{"formula": "amorphous form of InGaZnO4", "case": "O atom (of those within 4 Å) whose 1s level changes most at an O vacancy holding one H (charge +1)", "xc": "HSE06 on r²SCAN geometries", "remark": "such values missed their lab check; a learned potential made the glass; some sites aren't minima in HSE06; some sites include a lasting rearrangement of the glass", "size of the quadrupole coupling C_Q of ¹⁷O (mean over the 4 sites where it's bonded to 1 In, 1 Ga and 2 Zn) [MHz]": 1.96, "average absolute ¹⁷O quadrupole coupling constant C_Q for the 3 sites where O is bonded to 1 In and 3 Zn [MHz]": 2.59}